Computed values

According to DFT (r2SCAN), an O atom (bonded to 1 Ga and 3 Zn; 2.87 Å from the defect) at an O vacancy holding two H (charge +2; as one H on metal and a hydroxyl; the missing O was bonded to 2 Ga and 1 Zn; nearest metals Ga at 1.8 Å, Zn at 1.9 Å, Ga at 2.0 Å, Ga at 3.2 Å and Ga at 3.4 Å) in amorphous indium gallium zinc oxide with an atomic ratio of In:Ga:Zn = 1:1:4 (remark: not checked against measurements; a learned potential made the glass; without the cell's charged background, about 0.2 eV higher per unit of positive charge; with the core hole its sign may differ) has an O 1s binding energy shift in the initial-state approximation, relative to the O mean in the pristine film of 0.19 eV and an initial-state ΔBE(O 1s) vs. the same atom without the defect of 0.28 eV.